## hcp sodium(0001) surface, film thickness 15.5 Å
DFT (PBEsol) results
surface energy: 0.2 J/m²
observed: Na (bcc, Im-3m): mean surface energy 0.273 J/m² (polycrystal, ultrasonic measurement)

## tetragonal CsSeO4(001) surface in I4_1/amd, No. 141, film thickness 14.6 Å
DFT (PBEsol) results
surface energy: 0.1 J/m²

## NaBiSe2 in Fd-3m, (001) surface, 6.0 Å film
DFT (PBE) results
surface energy: 0.2 J/m²

## orthorhombic Ti2MoSi6(001) surface in C222, No. 21, film thickness 19.6 Å
DFT (LDA) results
remark: doubtful: it includes the strain energy of another functional's geometry
surface energy: 2.4 J/m²

## cubic gallium(III) nitride(110) surface, film thickness 9.6 Å
DFT (PBE) results
surface energy: 1.7 J/m²

## monoclinic LiSbSe2(010) surface in P2_1/m, No. 11, film thickness 17.2 Å
PET-OMat-S+D3(BJ) (machine-learned potential) results
remark: doubtful
surface energy: 0.4 J/m²

## tetragonal SrCu2S2(101) surface in I4/mmm, No. 139, film thickness 10.7 Å
PET-OMat-S (machine-learned potential) results
surface energy: 0.5 J/m²

## SrHf5 in P2/m, (110) surface, 11.1 Å film
DFT (PBEsol) results
surface energy: 1.3 J/m²

## 3R-calcium disilicide(10-11) surface in R-3m, No. 166, film thickness 9.7 Å
DFT (r2SCAN) results
remark: doubtful: it includes the strain energy of another functional's geometry
surface energy: 1.1 J/m²

## příbramite (copper antimony diselenide) in Pnma, No. 62, (010) slab, film thickness 8.1 Å
DFT (r2SCAN) results
remark: doubtful: it includes the strain energy of another functional's geometry
surface energy: 0.2 J/m²

## monoclinic CsCrCl3 (cesium chromium trichloride) in C2/m, No. 12, (100) slab, film thickness 18.6 Å
DFT (r2SCAN) results
remark: not the ground state
surface energy: 0.1 J/m²

## orthorhombic Ba2InBi(110) surface in Amm2, No. 38, film thickness 7.2 Å
revPBE results
remark: doubtful: it includes the strain energy of another functional's geometry
surface energy: 0.3 J/m²

## tetragonal Nb2TaCN2(110) surface in I4mm, No. 107, film thickness 4.4 Å
DFT (LDA) results
remark: doubtful: it includes the strain energy of another functional's geometry
surface energy: 1.6 J/m²

## orthorhombic MgPb(001) surface in Pmma, No. 51, film thickness 16.0 Å
MACE-MPA-0 (machine-learned potential) results
surface energy: 0.4 J/m²

## cubic aluminum antimonide(110) surface, film thickness 6.5 Å
WC results
remark: doubtful: it includes the strain energy of another functional's geometry
surface energy: 0.7 J/m²

## bcc niobium metal(111) surface, film thickness 13.2 Å
DFT (PBE) results
remark: doubtful: it includes the strain energy of another functional's geometry
surface energy: 2.4 J/m²
observed: Nb (Im-3m): mean surface energy 2.1 J/m² (high temperature, printed temperature unit doubtful)